Computed values

SevenNet-l3i5 (machine-learned potential) predicts that MnFe2Pt4Co5 (space group Pmmm) has a compression modulus of 212 GPa.